Simulation summary

* step RuCl2(CO)3* + Al* → RuCl(CO)3* + AlCl* on Ru(0001) with a preadsorbed Al coverage of 13.2 nm⁻², 1.59 nm² cell: optB88-vdW//rev-vdW-DF2 (remark: the same calculation in rev-vdW-DF2 missed its lab check on clean surfaces' barriers; the surface itself rearranges; the search may have missed a lower arrangement of the layer; only an estimate, as no saddle converged; the clean surface's cell may differ in width) energy of the transition state less that on the clean surface, both relative to the gas 1.14 eV